GGA-PBEsol gives Li<sub>2</sub>CsAs [R-3m] a bulk modulus of 20 GPa.

GGA-PBEsol gives CdPb<sub>4</sub>Te<sub>5</sub> [I4/mmm] a bulk modulus of 45 GPa.

PET-OMat-S (machine-learned potential) gives Li<sub>2</sub>AgNa<sub>3</sub>Sb<sub>2</sub> [P3m1] a bulk modulus of 25 GPa.

GGA-PBEsol gives CdRbP [P4/nmm] a bulk modulus of 28 GPa.